Calculated properties

Formula; Method; Electronic permittivity; Ionic permittivity; Refractive index; Birefringence; Reflectance below the gap; Electronic polarisability [Å³ per formula unit]; measured
9R-CsNiF₃; r²SCAN+U and HSE06; 2.41; 3.57; 1.55; 0.018; 0.047; 6.19; CsNiF3 (P63/mmc): refractive index = 1.4784 (at 589 nm, middle principal value)